DFT results

Compound	Space group	Case	measured	Method	Remark	Result
Cd6SeS5	Cm	-	-	Stillinger-Weber (force field)	-	bulk modulus 60 GPa
Ti3Ta3Al2C4	P-3m1	Ga(Al) center, 16.7% Ga-doped	-	PBEsol	-	density of states within about 0.4 eV of the Fermi level 0.296 states/eV per atom
Pd3Pt3SiGe2	Pm	-	-	r2SCAN	-	density of states within about 0.4 eV of the Fermi level 0.205 states/eV per atom; energy of mixing from PdPtGe and PdPtSi in the P1 structure 2.123 meV/atom
zincblende ZnTe(110)	-	slab thickness = 12.9 Å	surface energy = 0.56 J/m² ((110) face, fracture energy, fracture experiments)	RPBE	doubtful: it includes the strain energy of another functional's geometry	surface energy 0.2 J/m²
rocksalt LaSe(110)	-	slab thickness = 12.8 Å	-	r2SCAN	-	mean distance to the nearest neighbour 2.993 Å; distance between the film's outermost nuclei 10.90 Å; shortest distance between two atoms 2.909 Å
BiSbTe3	-	freestanding sheet	-	PBE+D3(BJ)	doubtful	ionization energy 5.3 eV
YSc2N3	C2/m	V(Sc)^0 center (site 1 of 2), 24-atom supercell	-	mBJ	doubtful	net spin moment of the cell 3 μB
HfZrO4	I4_1/a	V(O)^0 center, 24-atom supercell	-	HSE06@PBE	-	computed widest gap near the Fermi level 3.397 eV; computed gap between filled and empty levels 1.876 eV
SnGe2SeTe2(11-20)	P3m1	slab thickness = 8.4 Å	-	HSE06@PBE	-	ionization energy 4.7 eV
Si2CGe	Pmn21	(110) surface, 9.2 Å film	-	revPBE+D3(BJ)	-	density of states within about 0.2 eV of the Fermi level 0.229 states/eV per atom
Ga5AlN6	P31m	V(N)^0 center (site 1 of 3), 36-site supercell, all Δμ = 0 relative to the elemental phases	-	PBEsol	-	formation energy 4.0 eV
Zr3Ti2N5	C2/m	-	-	SevenNet-0 (machine-learned potential)	without LO-TO splitting	highest zone-center phonon 503 cm⁻¹
BiSbSe2Te	R-3m	freestanding sheet, 1 layer thick	-	PBE+D3(BJ)	-	electron affinity 4.7 eV
BaAg2S2(11-20)	P-3m1	slab thickness = 8.8 Å	-	HSE06@PBE	-	computed smallest direct gap 2.075 eV
MgTe(10-10)	P6_422	slab thickness = 14.2 Å	-	MS2	-	electron affinity 3.9 eV
ferroelectric LiNbO3	R3c	(11-20) surface, 10.3 Å film	LiNbO3 (R3c): electron affinity = 1.5 eV	PBEsol	-	electron affinity 3.8 eV